Computed values

At the RPBE + transition-state theory with r²SCAN vibrations level, AuAl [P21/m] (0.2 at.% excess Al, cell with β = 92°) (remark: the same calculation in r2SCAN missed its lab check on diffusion in compounds; a lower path may exist) shows a Arrhenius activation energy at 300 °C of the net-transport (not tracer) diffusivity of Au (across (001)) of 1.37 eV, a log10 of the net-transport (not tracer) diffusivity of Au in cm²/s at 100 °C (across (001)) of -20.9, a log10 of the net-transport (not tracer) diffusivity of Au in cm²/s at 300 °C (across (001)) of -14.5 and a log10 of the net-transport (not tracer) diffusivity of Au in cm²/s at 400 °C (across (001)) of -12.7.